DFT results

Ca3SnS4 in Pm-3m / r2SCAN meta-GGA / magnetic moment: 0.0 μB per atom
Ag9 O24 Sb8 in Pm / r2SCAN meta-GGA / magnetic moment: 0.0 μB per atom
Bi1 I1 Mo6 Te6 in R-3 / rev-vdW-DF2 / magnetic moment: 0.0 μB per atom
Ba1 Cu2 O4 in C2/m / r2SCAN meta-GGA / magnetic moment: 0.0 μB per atom
magnesium gallium selenide in Pnnm / r²SCAN+rVV10 / magnetic moment: 0.0 μB per atom
O48 Si15 Sn1 Ti8 in P1 / r²SCANh / magnetic moment: 0.0 μB per atom
Sn9Sb6OSe2 in Cm / r2SCAN meta-GGA / magnetic moment: 0.0 μB per atom
Cs1 Pt2 Zn3 in Cmcm / r2SCAN meta-GGA / magnetic moment: 0.0 μB per atom
Ba1 Cu4 Se3 in Cmcm / r²SCANh / magnetic moment: 0.0 μB per atom
B21 H18 K1 in P63/m / r2SCAN meta-GGA / magnetic moment: 0.0 μB per atom
K2 Pd3 Se6 Sn1 in R-3m / r2SCAN meta-GGA / magnetic moment: 0.0 μB per atom
Hf13 N24 Y10 in P-3m1 / r2SCAN meta-GGA / magnetic moment: 0.0 μB per atom